First-principles data

Within r2SCAN+rVV10, single zirconium adatom on suspended monolayer InSe without defects (at the relaxed adatom position) (remark: the spin state depends on the k-mesh) is found to have a site-projected moment of Zr (Hirshfeld scheme) of 2.32 μB and a total magnetisation of 4 μB.